Calculated properties

TiWC2 (P31m) by DFT-PBEsol -> elastic modulus C33 488.5 GPa, elastic modulus C44 116.6 GPa, Hill-averaged Poisson ratio 0.352, longitudinal sound velocity vl (polycrystalline) 6.161 km/s, transverse elastic wave velocity in the polycrystal 2.946 km/s, Debye characteristic temperature from elastic data 443.4 K
Cr2MnSe4 (Fd-3m), neutral Cr_Mn, 28-atom cell by DFT-r2SCAN -> average outward relaxation of the first-neighbor shell around the defect -0.018 Å, maximum atomic displacement in the host lattice 0.018 Å
Al16Rh7Ti6 (Fm-3m), Ge_Al (9-fold site), 1 in 16 by MS1 (remark: doubtful: it includes the strain energy of another functional's geometry) -> substitution energy -0.15 eV
ordered InAs0.5Sb0.5 (100) surface (P4/nmm), 8.5 Å film by DFT (LDA) -> work function Φ 4.65 eV